RPBE predicts that Co diffusion along the Σ13 (320)[001] symmetric tilt grain boundary in fcc Cu (remark: the same calculation in r2SCAN missed its lab check) has a vacancy-mediated migration barrier of substitutional Co on Cu sites along [001], as an Co–vacancy pair of 0.47 eV and an E<sub>m</sub>(Co_i) along [001], interstitial or interstitialcy of 0.80 eV.

RPBE gives Co diffusion along the coincidence interface of Cu(111) with Al-terminated wurtzite AlN(0001) (13:9 heterointerface supercell, azimuthal angle 13.9°, misfit strain of -2.2% and -2.2% accommodated in AlN) (remark: the same calculation in r2SCAN missed its lab check; an idealized interface) a vacancy-mediated migration barrier of substitutional Co on Cu sites along [-101], as an Co–vacancy pair of 0.78 eV, a vacancy-mediated migration barrier of substitutional Co on Cu sites along [1-21], as an Co–vacancy pair of 0.78 eV, an E<sub>m</sub>(Co_i) along [-101], interstitial or interstitialcy of 0.92 eV and an E<sub>m</sub>(Co_i) along [1-21], interstitial or interstitialcy of 0.92 eV.